Simulation summary

Task: estimate the harmonic transition-state theory on r²SCAN+rVV10//rev-vdW-DF2 result for the Langmuir–Hinshelwood step cyclo[C(C(C)(CH3))CCC(CH)CHCH](a) + O(a) → cyclo[C(C(C)(CH3))CCC(C)CHCH](a) + OH(a) over Ru(0001) (remark: the same calculation in rev-vdW-DF2 missed its lab check on barriers).
Answer: log10 of the forward rate constant in site⁻¹ s⁻¹ at 200 °C and unit coverages -4.7, log10 of the forward rate constant in site⁻¹ s⁻¹ at 300 °C and unit coverages -1.5, log10 of the forward rate constant in site⁻¹ s⁻¹ at 400 °C and unit coverages 0.8 and log10 of the backward rate constant in site⁻¹ s⁻¹ at 300 °C and unit coverages 3.8

Task: estimate the harmonic transition-state theory on optB88-vdW//rev-vdW-DF2 result for the decomposition of surface-bound MoCl4 to surface-bound MoCl3 and Cl on Mo(110) with 14.3 coadsorbed Zn atoms per nm² (1.12 nm² surface supercell) (remark: the same calculation in rev-vdW-DF2 missed its lab check on clean surfaces' barriers; may be too fast, as any rise to the separated fragments isn't counted).
Answer: log10(k_f/s⁻¹) at 200 °C 6.6, log10(k_f/s⁻¹) at 300 °C 7.7, log10(k_f/s⁻¹) at 400 °C 8.5 and log10 of the reactive sticking coefficient at 300 °C 0.0